First-principles data

TiTaN₂ in I4₁/amd, Cd_{Ti} defect, alloy with an ordered atomic arrangement; optB86b-vdW on r²SCAN geometries (remark: not checked against measurements); defect formation energy of dissolved Cd, chemical potentials fixed by bulk Cd and bulk Ti 5.54 eV
[NbO(H₃SiO₄)₂(OH)(H₂O)₂] in water, distorted octahedral, singlet, ligand bound by 2 O, protonated at O ×6; ligand, in any protonation state: silicate; ωB97M-V/SMD//B3LYP-D4 with no outer waters; intrinsic atomic orbital partial charge on niobium 1.83 e; mean IAO group charge of a coordinated H₃SiO₄ unit -0.49 e; average H2O ligand charge (IAO) 0.13 e; intrinsic atomic orbital (IAO) partial charge of the oxo ligand -0.68 e; sum of IAO atomic charges over the OH ligand -0.43 e; IAO charge on the most positive H 0.436 e
HfZrO4 in Pc, Mg on Hf's site next to a vacancy of O, on the O site with 2 Hf + 1 Zr neighbours at a mean 2.11 Å, net spin 1 μB at charge -1 and 0 μB at charge -2, in a metastable form at charge -2; r2SCAN (remark: the host also self-traps holes; such values missed their lab check); PL FWHM (0 K, hole capture, initial charge -2) 0.48 eV
zinc-blende CdTe, Bᵢ defect; G₀W₀@r²SCAN + r²SCAN+rVV10 relaxation energies (remark: a lower state may be missing; spin-orbit coupling matters here, and is left out; not converged with the cell's size; not checked against measurements); charge-state transition level (+3/+1) referenced to the VBM 0.50 eV